K<sub>2</sub>CdSeS (P2<sub>1</sub>/m, monoclinic)
functional: r²SCAN+rVV10
electron effective mass: 0.29 m_e

CsNaPo (P4/nmm, tetragonal)
functional: r²SCAN+rVV10
electron effective mass: 0.21 m_e

C<sub>16</sub>H<sub>14</sub>CdO<sub>7</sub> (P-1, triclinic)
functional: r²SCAN+rVV10
electron effective mass: 7.60 m_e

Ba<sub>2</sub>HCl<sub>2</sub>F (P4/nmm, tetragonal)
functional: r²SCAN
electron effective mass: 0.66 m_e

AgMgF<sub>3</sub> (R-3, rhombohedral)
functional: r²SCAN
electron effective mass: 0.58 m_e

C5H5CdCl3N4 (P21/c)
functional: r²SCAN+rVV10
electron effective mass: 5.30 m_e

Sr2GeS4 (P21/m)
functional: r²SCAN+rVV10
electron effective mass: 0.99 m_e

C<sub>6</sub>H<sub>10</sub>CuN<sub>2</sub>O<sub>6</sub>S (P-1, triclinic)
functional: r²SCAN+rVV10
electron effective mass: 22.00 m_e

La<sub>6</sub>IrO<sub>12</sub> (R-3, rhombohedral)
functional: r²SCAN
electron effective mass: 37.00 m_e

Rb<sub>3</sub>InSb<sub>2</sub> (Ibam, orthorhombic)
functional: r²SCAN+rVV10
electron effective mass: 0.17 m_e

Ba(XeF2)5(AsF6)2 (Fmmm)
functional: r²SCAN
electron effective mass: 1.70 m_e

CaMgSc<sub>4</sub>S<sub>8</sub> (R3m, rhombohedral)
functional: r²SCAN
electron effective mass: 0.89 m_e